Computed values

Crystal  Symmetry  Method  Lightness (L*)  Color coordinate a*  CIELAB b* (+ yellow, − blue)  C* (CIELAB color)
MgPdAl  Imma  r²SCAN  82  0.00  4  4